Computed values

3C-SiC (space group F-43m) doped with 3.0×10²¹ cm⁻³ Ga occupying 6.25% of the C sites, periodic dopants in charge state q = 0, undoped lattice parameters from r2SCAN, w/o SOC by HSE06 on r²SCAN geometries (remark: not checked against measurements; its carriers are neither clearly free nor bound; the valence band edge is ill-defined) => computed mean energy of the impurity band in the gap (above the valence band edge) 1.03 eV, computed bottom of the impurity band in the gap (above the valence band edge) 0.59 eV, computed top of the impurity band in the gap (above the valence band edge) 1.55 eV, filling of the impurity band in the gap 84 %, share on Ga of the impurity band in the gap 31 %, share on Ga's neighbors of the impurity band in the gap 26 %
tellurium-doped 4H-SiC (P6_3mc) containing 1.0×10²¹ cm⁻³ of substitutional Te_Si (2.08% of that sublattice), uncharged dopants in a regular array, each on a hexagonal site next to 4 carbon atoms, r2SCAN lattice as before doping, 3m symmetry at the dopant, SOC ignored by TASK on r²SCAN geometries (remark: not checked against measurements; another form is close in energy, and other methods may prefer it) => computed mean energy of the impurity band in the gap (above the valence band edge) 1.99 eV, computed bottom of the impurity band in the gap (above the valence band edge) 1.70 eV, computed top of the impurity band in the gap (above the valence band edge) 2.07 eV, filling of the impurity band in the gap 100 %, share on Te of the impurity band in the gap 33 %, share on Te's neighbors of the impurity band in the gap 34 %
In2O3 (Ia-3) with Ta on 6.25% of the In sites (1.9×10²¹ cm⁻³), periodic array of neutral dopants, site beside 6 O, at the undoped r2SCAN lattice, site symmetry 2, no spin-orbit coupling by LAK on r²SCAN geometries (remark: not checked against measurements; another form is close in energy, and other methods may prefer it; its carriers just fill a band of the ordered array, and might be free in a random alloy) => computed mean energy of the impurity band in the gap (above the valence band edge) 0.07 eV, computed bottom of the impurity band in the gap (above the valence band edge) -0.04 eV, computed top of the impurity band in the gap (above the valence band edge) 0.15 eV, filling of the impurity band in the gap 100 %, share on Ta of the impurity band in the gap 0.0 %, share on Ta's neighbors of the impurity band in the gap 5 %
4H-SiC (P63mc) with Ge on 0.781% of the C sites (3.8×10²⁰ cm⁻³), periodic array of neutral dopants, site beside 4 Si (quasi-cubic), at the undoped r2SCAN lattice, site symmetry 3m, no spin-orbit coupling by r2SCAN (remark: not checked against measurements; another form is close in energy, and other methods may prefer it; the valence band edge is ill-defined) => computed mean energy of the impurity band in the gap (above the valence band edge) 0.23 eV, computed bottom of the impurity band in the gap (above the valence band edge) 0.09 eV, computed top of the impurity band in the gap (above the valence band edge) 0.42 eV, filling of the impurity band in the gap 100 %, share on Ge of the impurity band in the gap 23 %, share on Ge's neighbors of the impurity band in the gap 15 %
F-43m GaAs host with oxygen incorporated at 1.56% of the arsenic lattice positions (3.4×10²⁰ cm⁻³), periodic dopants in charge state q = 0, undoped lattice parameters from r2SCAN, w/o SOC by TASK on r²SCAN geometries (remark: not checked against measurements) => computed mean energy of the impurity band in the gap (above the valence band edge) 1.19 eV, computed bottom of the impurity band in the gap (above the valence band edge) 0.61 eV, computed top of the impurity band in the gap (above the valence band edge) 1.34 eV, filling of the impurity band in the gap 50 %, share on O of the impurity band in the gap 8 %, share on O's neighbors of the impurity band in the gap 34 %
Zn-site-doped ZnO (P63mc, [Sb]/([Sb]+[Zn]) = 2.78%, N_Sb = 1.2×10²¹ cm⁻³), periodically repeated neutral impurity with 3m point symmetry, at the pure host's r2SCAN lattice constants, SOC not included by TASK on r²SCAN geometries (remark: not checked against measurements; another form is close in energy, and other methods may prefer it) => computed mean energy of the impurity band in the gap (above the valence band edge) 0.33 eV, computed bottom of the impurity band in the gap (above the valence band edge) 0.20 eV, computed top of the impurity band in the gap (above the valence band edge) 0.39 eV, filling of the impurity band in the gap 100 %, share on Sb of the impurity band in the gap 19 %, share on Sb's neighbors of the impurity band in the gap 51 %
InGaZnO4 (space group R3m) doped with 3.1×10²¹ cm⁻³ Sb on 25% of the Zn sites, ordered uncharged dopants of point symmetry m, crystal with separate gallium and zinc layers, r2SCAN-optimized lattice of the undoped material, spin-orbit effects ignored by HSE06 on r²SCAN geometries (remark: not checked against measurements; the valence band edge is ill-defined) => computed mean energy of the impurity band in the gap (above the valence band edge) 1.69 eV, computed bottom of the impurity band in the gap (above the valence band edge) 0.88 eV, computed top of the impurity band in the gap (above the valence band edge) 1.95 eV, filling of the impurity band in the gap 100 %, share on Sb of the impurity band in the gap 32 %, share on Sb's neighbors of the impurity band in the gap 50 %
N-site-doped GaN (P63mc, [Te]/([Te]+[N]) = 2.78%, N_Te = 1.2×10²¹ cm⁻³), periodic dopants in charge state q = 0, undoped lattice parameters from r2SCAN, w/o SOC by HSE06 on r²SCAN geometries (remark: not checked against measurements; the valence band edge is ill-defined) => computed mean energy of the impurity band in the gap (above the valence band edge) 0.21 eV, computed bottom of the impurity band in the gap (above the valence band edge) 0.07 eV, computed top of the impurity band in the gap (above the valence band edge) 0.36 eV, filling of the impurity band in the gap 100 %, share on Te of the impurity band in the gap 29 %, share on Te's neighbors of the impurity band in the gap 10 %